Computed values

According to r2SCAN shifted to the HSE06 gap, La<sub>3</sub>CuO<sub>2</sub>S<sub>3</sub> in Pnma has a refractive index n (λ → ∞) of 2.54, a high-frequency relative permittivity of 6.45, a 589 nm refractive index of 2.78, an optical anisotropy Δn in the long-wavelength limit of 0.019, a Δn(589 nm) of 0.038 and an absorption threshold for vertical transitions at α = 1 μm⁻¹ of 2.20 eV.

At the r2SCAN+rVV10 shifted to the HSE06 gap level, monoclinic Cs3RbK2Cl6 in #12 shows a refractive index n (λ → ∞) of 1.57, a high-frequency relative permittivity of 2.46, a 589 nm refractive index of 1.59, an optical anisotropy Δn in the long-wavelength limit of 0.002, a Δn(589 nm) of 0.003 and an Abbe number V<sub>d</sub> of 49.

According to r2SCAN+U shifted to the HSE06 gap, Fe<sub>3</sub>Pa(BO<sub>3</sub>)<sub>4</sub> in P1 has a refractive index n (λ → ∞) of 2.07, a high-frequency relative permittivity of 4.28, a 589 nm refractive index of 1.77, an optical anisotropy Δn in the long-wavelength limit of 0.149, a Δn(589 nm) of 0.670 and an absorption threshold for vertical transitions at α = 1 μm⁻¹ of 1.47 eV.

According to r2SCAN shifted to the HSE06 gap, Pb4O(PO4)2 in P21/c has a refractive index n (λ → ∞) of 2.00, a high-frequency relative permittivity of 3.98, a 589 nm refractive index of 2.05, an optical anisotropy Δn in the long-wavelength limit of 0.034, a Δn(589 nm) of 0.038 and an Abbe number V<sub>d</sub> of 26.

At the r2SCAN shifted to the HSE06 gap level, TlCr<sub>3</sub>V<sub>2</sub>S<sub>8</sub> in Cm shows a refractive index n (λ → ∞) of 3.05, a high-frequency relative permittivity of 9.32, a 589 nm refractive index of 3.66, an optical anisotropy Δn in the long-wavelength limit of 0.148, a Δn(589 nm) of 0.706 and an absorption threshold for vertical transitions at α = 1 μm⁻¹ of 1.79 eV.

At the r2SCAN shifted to the HSE06 gap with spin–orbit coupling level, BaAu<sub>2</sub>SiTe<sub>4</sub> in I222 shows a refractive index n (λ → ∞) of 3.02, a high-frequency relative permittivity of 9.10, a 589 nm refractive index of 3.62, an optical anisotropy Δn in the long-wavelength limit of 0.332, a Δn(589 nm) of 0.613 and an absorption threshold for vertical transitions at α = 1 μm⁻¹ of 1.64 eV.

At the r2SCAN+rVV10 shifted to the HSE06 gap level, C<sub>14</sub>H<sub>12</sub>CoN<sub>4</sub>O<sub>2</sub> in C2/c shows a refractive index n (λ → ∞) of 1.69, a high-frequency relative permittivity of 2.87, a 589 nm refractive index of 1.72, an optical anisotropy Δn in the long-wavelength limit of 0.187, a Δn(589 nm) of 0.198 and an Abbe number V<sub>d</sub> of 34.

At the r2SCAN shifted to the HSE06 gap level, KCuMnS<sub>2</sub> in Cmme shows a refractive index n (λ → ∞) of 2.23, a high-frequency relative permittivity of 5.00, a 589 nm refractive index of 2.37, an optical anisotropy Δn in the long-wavelength limit of 0.174, a Δn(589 nm) of 0.253 and an Abbe number V<sub>d</sub> of 11.

According to r2SCAN shifted to the HSE06 gap with spin–orbit coupling, AuGaI<sub>4</sub> in I-4 has a refractive index n (λ → ∞) of 2.28, a high-frequency relative permittivity of 5.18, a 589 nm refractive index of 2.44, an optical anisotropy Δn in the long-wavelength limit of 0.005, a Δn(589 nm) of 0.024 and an absorption threshold for vertical transitions at α = 1 μm⁻¹ of 2.62 eV.

At the r2SCAN+rVV10 shifted to the HSE06 gap level, RbLiAg<sub>2</sub>Cl<sub>4</sub> in I222 shows a refractive index n (λ → ∞) of 1.81, a high-frequency relative permittivity of 3.27, a 589 nm refractive index of 1.85, an optical anisotropy Δn in the long-wavelength limit of 0.080, a Δn(589 nm) of 0.086 and an Abbe number V<sub>d</sub> of 28.

According to r2SCAN+U shifted to the HSE06 gap, Cs<sub>2</sub>LiTiF<sub>6</sub> in C2/m has a refractive index n (λ → ∞) of 1.50, a high-frequency relative permittivity of 2.26, a 589 nm refractive index of 1.51, an optical anisotropy Δn in the long-wavelength limit of 0.014, a Δn(589 nm) of 0.015 and an Abbe number V<sub>d</sub> of 75.

At the r2SCAN shifted to the HSE06 gap level, FeAs4 in C2/m shows a refractive index n (λ → ∞) of 4.25, a high-frequency relative permittivity of 18.0, a 589 nm refractive index of 4.85, an optical anisotropy Δn in the long-wavelength limit of 0.177, a Δn(589 nm) of 0.476 and an absorption threshold for vertical transitions at α = 1 μm⁻¹ of 1.14 eV.

According to r2SCAN shifted to the HSE06 gap, EuBiV<sub>2</sub>O<sub>8</sub> in I-4m2 has a refractive index n (λ → ∞) of 2.07, a high-frequency relative permittivity of 4.30, a 589 nm refractive index of 2.14, an optical anisotropy Δn in the long-wavelength limit of 0.221, a Δn(589 nm) of 0.273 and an Abbe number V<sub>d</sub> of 15.

At the r2SCAN shifted to the HSE06 gap level, KBiCu<sub>2</sub>S<sub>3</sub> in P-1 shows a refractive index n (λ → ∞) of 2.86, a high-frequency relative permittivity of 8.19, a 589 nm refractive index of 3.65, an optical anisotropy Δn in the long-wavelength limit of 0.397, a Δn(589 nm) of 0.991 and an absorption threshold for vertical transitions at α = 1 μm⁻¹ of 1.56 eV.

According to r2SCAN+rVV10 shifted to the HSE06 gap, orthorhombic Ba2ScAlSe5 in #36 has a refractive index n (λ → ∞) of 2.40, a high-frequency relative permittivity of 5.78, a 589 nm refractive index of 2.56, an optical anisotropy Δn in the long-wavelength limit of 0.055, a Δn(589 nm) of 0.077 and an absorption threshold for vertical transitions at α = 1 μm⁻¹ of 2.93 eV.

At the r2SCAN shifted to the HSE06 gap level, Sc<sub>4</sub>SeS<sub>5</sub> in C2/m shows a refractive index n (λ → ∞) of 2.66, a high-frequency relative permittivity of 7.08, a 589 nm refractive index of 2.91, an optical anisotropy Δn in the long-wavelength limit of 0.181, a Δn(589 nm) of 0.267 and an absorption threshold for vertical transitions at α = 1 μm⁻¹ of 2.58 eV.

According to r2SCAN+rVV10 shifted to the HSE06 gap, LiTlPuBr<sub>6</sub> in P-31c has a refractive index n (λ → ∞) of 2.00, a high-frequency relative permittivity of 4.02, a 589 nm refractive index of 2.19, an optical anisotropy Δn in the long-wavelength limit of 0.038, a Δn(589 nm) of 0.095 and an absorption threshold for vertical transitions at α = 1 μm⁻¹ of 1.66 eV.

According to r2SCAN+rVV10 shifted to the HSE06 gap, PbSbF<sub>7</sub> in P-1 has a refractive index n (λ → ∞) of 1.64, a high-frequency relative permittivity of 2.68, a 589 nm refractive index of 1.66, an optical anisotropy Δn in the long-wavelength limit of 0.022, a Δn(589 nm) of 0.023 and an Abbe number V<sub>d</sub> of 51.

At the r2SCAN shifted to the HSE06 gap level, RbBiO3 in R-3 shows a refractive index n (λ → ∞) of 1.95, a high-frequency relative permittivity of 3.82, a 589 nm refractive index of 2.06, an optical anisotropy Δn in the long-wavelength limit of 0.064, a Δn(589 nm) of 0.094 and an absorption threshold for vertical transitions at α = 1 μm⁻¹ of 2.89 eV.

According to r2SCAN+rVV10 shifted to the HSE06 gap, TlBaSBr in R3m has a refractive index n (λ → ∞) of 2.16, a high-frequency relative permittivity of 4.67, a 589 nm refractive index of 2.27, an optical anisotropy Δn in the long-wavelength limit of 0.017, a Δn(589 nm) of 0.024 and an Abbe number V<sub>d</sub> of 14.

According to r2SCAN shifted to the HSE06 gap, Na3Y(BO3)2 in P21/c has a refractive index n (λ → ∞) of 1.61, a high-frequency relative permittivity of 2.59, a 589 nm refractive index of 1.62, an optical anisotropy Δn in the long-wavelength limit of 0.029, a Δn(589 nm) of 0.030 and an Abbe number V<sub>d</sub> of 58.

At the r2SCAN+rVV10 shifted to the HSE06 gap level, C<sub>8</sub>H<sub>7</sub>Co<sub>2</sub>O<sub>6</sub>P in Cc shows a refractive index n (λ → ∞) of 1.75, a high-frequency relative permittivity of 3.06, a 589 nm refractive index of 1.78, an optical anisotropy Δn in the long-wavelength limit of 0.105, a Δn(589 nm) of 0.112 and an Abbe number V<sub>d</sub> of 36.

At the r2SCAN shifted to the HSE06 gap level, Cu<sub>3</sub>O<sub>2</sub>F<sub>2</sub> in P2<sub>1</sub>/c shows a refractive index n (λ → ∞) of 2.00, a high-frequency relative permittivity of 4.00, a 589 nm refractive index of 2.09, an optical anisotropy Δn in the long-wavelength limit of 0.112, a Δn(589 nm) of 0.145 and an Abbe number V<sub>d</sub> of 14.

According to r2SCAN+rVV10 shifted to the HSE06 gap, monoclinic K2NaPuBr6 in #14 has a refractive index n (λ → ∞) of 1.68, a high-frequency relative permittivity of 2.83, a 589 nm refractive index of 1.70, an optical anisotropy Δn in the long-wavelength limit of 0.009, a Δn(589 nm) of 0.010 and an Abbe number V<sub>d</sub> of 44.